Computed values

| crystal | symmetry | system | theory | ionisation energy [eV] |
|---|---|---|---|---|
| Zn3SO2 | Cmc21 | (110) surface, 5.2 Å film | PBE0@PBE | 7.81 |